Calculated properties

Task: estimate the r2SCAN+SOC result for Ag1 Cu2 Sb1 Te4 (I-42m).
Answer: density of states within about 0.2 eV of the Fermi energy 0.160 states/eV per atom

Q: What does vdW-DF-cx give for Mo1 Si6 Ti1 Zr1 (P2)?
A: The density of states within about 0.2 eV of the Fermi energy is 0.269 states/eV per atom.

Task: estimate the HSE12 result for TiHfGe (P4/nmm) (remark: doubtful: the average over energy may be far from the value at the Fermi level itself, and can even change the other way).
Answer: density of states within about 0.2 eV of the Fermi energy 0.541 states/eV per atom

Task: estimate the HISS result for Co1 Cr1 Fe1 Sn1 (F-43m).
Answer: density of states within about 0.2 eV of the Fermi energy 0.895 states/eV per atom, near-E_F spin polarization -63.41 % and max. atomic spin moment m_s 4.026 μ_B

Task: estimate the MS0 result for Sc3SbSe2 (Immm) (at 0.5 GPa).
Answer: density of states within about 0.2 eV of the Fermi energy 0.507 states/eV per atom

Task: estimate the LDA (VWN) result for In3 Ni2 (P-3m1) (uniaxially strained by -0.8% along [11-20]).
Answer: density of states within about 0.2 eV of the Fermi energy 0.335 states/eV per atom

Task: estimate the r2SCAN result for Ba1 P2 (I41/amd) (remark: doubtful).
Answer: density of states within about 0.2 eV of the Fermi energy 0.285 states/eV per atom

Q: What does HSEsol give for rocksalt zirconium monocarbide?
A: The density of states within about 0.2 eV of the Fermi energy is 0.107 states/eV per atom.

Task: estimate the HSE06 result for F6 Li1 Sr1 Zn1 (P312) (-0.75% (0001) biaxial strain).
Answer: density of states within about 0.2 eV of the Fermi energy 0.903 states/eV per atom, total energy per atom referenced to zero strain 0.378 meV atom⁻¹ and average in-plane normal stress (+ tensile, − compressive) -0.637 GPa

Q: What does r2SCAN give for Ga1 Nb6 Pt1 (Pm-3)?
A: The density of states within about 0.2 eV of the Fermi energy is 1.410 states/eV per atom.

Task: estimate the SCAN+rVV10 result for Au2 Ga1 Mn1 (Fm-3m) (under uniaxial strain of +2.4% in the [110] direction, other dimensions fixed).
Answer: density of states within about 0.2 eV of the Fermi energy 0.360 states/eV per atom, mean Fermi velocity ⟨v_F⟩ 9.533 10⁵ m/s, near-E_F spin polarization -19.28 % and max. atomic spin moment m_s 4.152 μ_B

Q: What does PBEsol give for La1 Ru2 Sb2 (I4/mmm)?
A: The density of states within about 0.2 eV of the Fermi energy is 0.513 states/eV per atom, the Hill-averaged shear modulus G_H is 54.98 GPa, the aggregate Young's modulus Y (VRH) is 143.5 GPa, the single-crystal elastic constant C11 is 187.8 GPa, the single-crystal elastic constant C12 is 105.8 GPa and the single-crystal elastic constant C13 is 84.43 GPa.

Q: What does PBEsol give for Sn3Si6C (Imm2) (+3% biaxial strain in the (001) plane)?
A: The density of states within about 0.2 eV of the Fermi energy is 0.163 states/eV per atom, the total energy per atom referenced to zero strain is 15.21 meV atom⁻¹ and the average in-plane normal stress (+ tensile, − compressive) is 3.557 GPa.

Q: What does PBEsol give for Al1 Ga2 Ta1 (I4/mmm)?
A: The density of states within about 0.2 eV of the Fermi energy is 0.189 states/eV per atom, the mean Fermi velocity ⟨v_F⟩ is 3.409 10⁵ m/s, the Hill-averaged shear modulus G_H is 96.66 GPa, the aggregate Young's modulus Y (VRH) is 235.3 GPa, the single-crystal elastic constant C11 is 256.8 GPa and the single-crystal elastic constant C12 is 93.78 GPa.

Task: estimate the AM05 result for Cu1 Sc1 Y1 (I4mm).
Answer: density of states within about 0.2 eV of the Fermi energy 1.429 states/eV per atom and mean Fermi velocity ⟨v_F⟩ 1.761 10⁵ m/s

Task: estimate the HISS result for In1 Li1 Rh2 (Fm-3m).
Answer: density of states within about 0.2 eV of the Fermi energy 0.411 states/eV per atom and mean Fermi velocity ⟨v_F⟩ 8.779 10⁵ m/s

Task: estimate the LDA result for S2 Se1 Te1 Zr2 (P3m1).
Answer: density of states within about 0.2 eV of the Fermi energy 0.279 states/eV per atom

Q: What does LDA give for Cu1 Pd2 Pt1 (Cmmm)?
A: The density of states within about 0.2 eV of the Fermi energy is 0.937 states/eV per atom and the mean Fermi velocity ⟨v_F⟩ is 4.015 10⁵ m/s.

Q: What does PBEsol give for Ga2 Rh1 V5 (P-4m2)?
A: The density of states within about 0.2 eV of the Fermi energy is 0.664 states/eV per atom.

Q: What does revTPSS give for Mo1 N3 Nb1 Zr1 (P3m1)?
A: The density of states within about 0.2 eV of the Fermi energy is 0.509 states/eV per atom.

Q: What does SCAN give for Mg1 Sb1 Sr1 (I4/mmm) (in the CaMgSb lattice)?
A: The density of states within about 0.2 eV of the Fermi energy is 0.228 states/eV per atom.

Q: What does r2SCAN give for Cs2Fe4Se3S (Amm2)?
A: The density of states within about 0.2 eV of the Fermi energy is 0.393 states/eV per atom, the Hill-averaged shear modulus G_H is 41.47 GPa, the aggregate Young's modulus Y (VRH) is 101.1 GPa, the isotropic Poisson ratio (VRH) is 0.219, the polycrystalline longitudinal sound velocity is 4.365 km s⁻¹ and the transverse sound velocity v_t of the polycrystalline aggregate is 2.620 km s⁻¹.

Task: estimate the HISS result for PtNi3Ge2 (P4mm).
Answer: density of states within about 0.2 eV of the Fermi energy 0.143 states/eV per atom

Task: estimate the r2SCAN result for ordered Ta0.5Nb0.5Mo3 (P4/mmm) (+2% (100) biaxial strain).
Answer: density of states within about 0.2 eV of the Fermi energy 0.487 states/eV per atom, total energy per atom referenced to zero strain 15.11 meV atom⁻¹ and average in-plane normal stress (+ tensile, − compressive) 7.279 GPa